formula  symmetry  case  functional  remark  formation energy [eV]
SnC  P63mc  V_C[0] (site 1 of 2), supercell size: 32 atoms, chemical potential limit: Sn-rich  DFT (PBEsol)  -  1.89
alpha-quartz GeO2  P3121  neutral Ge vacancy, 27-atom cell, Ge-rich  DFT (PBEsol)  -  12.02
AlGaH6  Imma  V_H[0] (next to 1 Al and 1 Ga), 32-atom host supercell, chemical potentials taken from the elemental phases  PW91  doubtful: it includes the strain energy of another functional's geometry  0.81
InGa2Al3N6  P1  V_N[0] (site 1 of 6), 24-atom host supercell, chemical potentials taken from the elemental phases  r2SCAN meta-GGA  -  4.40
Na6AsPSe8  P-4  V_Na[0] (site 3 of 4), 32-atom host supercell, chemical potentials taken from the elemental phases  r2SCAN meta-GGA  doubtful: it includes the strain energy of another functional's geometry  2.90
rock-salt BaS  Fm-3m  neutral Ba vacancy, 32-atom cell, Ba-rich  PET-OMat-S (machine-learned potential)  -  6.61
Cd2SSe  P3m1  V_Cd[0] (next to 3 S and 1 Se), 32-atom host supercell, chemical potentials taken from the elemental phases  DFT-LDA  doubtful: it includes the strain energy of another functional's geometry  3.92
In2AlGaN4  Pm  N_i[0], 32-atom host supercell, chemical potentials taken from the elemental phases  PET-OMat-S (machine-learned potential)  -  2.99
Nb3WC4  Pm-3m  W_Nb[0], 32-atom host supercell, chemical potentials taken from the elemental phases  DFT-LDA  doubtful: it includes the strain energy of another functional's geometry  1.68
LiNbF6  R-3  V_Li[0], 32-atom host supercell, chemical potentials taken from the elemental phases  DFT (PBE)  doubtful: it includes the strain energy of another functional's geometry  7.90
KAg3Se2  C2/m  neutral Ag vacancy (next to 6 Ag and 3 Se), 36-atom cell, from the pure elements  MACE-MPA-0 (machine-learned potential)  -  0.28
Cu3Ge  P-6m2  O_i[0], supercell size: 36 atoms, chemical potential limit: Cu-rich  MACE-MPA-0 (machine-learned potential)  -  -1.04
K3Mn2Cl7  I4/mmm  V_K[0] (12-fold site), 24-atom host supercell, chemical potentials taken from the elemental phases  MACE-MPA-0 (machine-learned potential)  -  3.30
GeSi2N4  Pm  V_N[0] (site 1 of 8), 28-atom host supercell, chemical potentials taken from the elemental phases  WC  doubtful: it includes the strain energy of another functional's geometry  4.25
Hg2ZnS3  P3m1  V_Zn[0], 24-atom host supercell, chemical potentials taken from the elemental phases  PET-OMat-S (machine-learned potential)  -  3.44
Si5C3  P-43m  C_Si[0] (next to 4 Si), supercell size: 32 atoms, chemical potential limit: Si-rich  r2SCAN meta-GGA  -  -3.37